First-principles data

| Formula | Space group | Method | Remark | Energy of formation [eV/atom] |
|---|---|---|---|---|
| trigonal SnGe2STe2 | P-3m1 | PBEsol | - | -0.17 |
| Cs2NaFeI6 | P-3m1 | LAK | doubtful: it includes the strain energy of another functional's geometry | -1.30 |
| tetragonal Y3Os2Au | P4/mmm | r²SCAN | doubtful: it includes the strain energy of another functional's geometry | -0.44 |
| cubic CoCuSb | F-43m | r2SCAN+rVV10 | doubtful: it includes the strain energy of another functional's geometry | 0.37 |
| tetragonal TiSnS4 | P-4m2 | r²SCAN | - | -0.97 |
| trigonal TlCaSbCl6 | P312 | MS2 | doubtful: it includes the strain energy of another functional's geometry | -1.49 |
| tetragonal Ti2Mo2N3 | I4/mmm | PBEsol | - | -1.27 |
| tetragonal Au4NiCd | P4/mmm | MS-B86bl | doubtful: it includes the strain energy of another functional's geometry | -0.03 |
| tetragonal Ru3CoNiAl5 | P4mm | PBEsol | - | -0.65 |
| trigonal VMoSi3C5 | P3m1 | WC | doubtful: it includes the strain energy of another functional's geometry | 0.02 |
| rhombohedral NaAlSSe | R3m | SevenNet-0 (machine-learned potential) | - | -1.08 |
| trigonal diphosphorus triselenide (P2Se3) | P-3m1 | LDA | - | 0.00 |